Simulation summary

crystal, system, theory, remark, result
Bi at the Σ3 (110) twist grain boundary in bcc Mo, one solute atom per 0.84 nm², r2SCAN meta-GGA, only its sign was checked against measurements, "Rice-Wang strengthening energy per solute atom (positive = strengthening, negative = embrittling), solute left at its as-cleaved site -3.59 eV; W_sep(segregated) − W_sep(clean), as-cleaved solute position -0.68 J/m²"
Nb at the Σ3 (111)[1-10] symmetric tilt grain boundary in fcc Cu, one solute atom per 0.66 nm², r2SCAN meta-GGA, only its sign was checked against measurements, "change in ideal work of separation per segregant atom, Rice-Wang thermodynamic model, segregant at its most favourable site on either fracture surface (negative if embrittling) -0.04 eV; change in work of separation per area, solute in the most favourable surface site on either side of the fracture -0.01 J/m²"
hcp Ru (20-21)[1-210] symmetric tilt grain boundary containing Pd, one solute atom per 0.72 nm², r2SCAN meta-GGA, only its sign was checked against measurements; the host has moments that may be an artifact, "change in ideal work of separation per segregant atom, Rice-Wang thermodynamic model, segregant at its most favourable site on either fracture surface (negative if embrittling) -0.55 eV; change in work of separation per area, solute in the most favourable surface site on either side of the fracture -0.12 J/m²"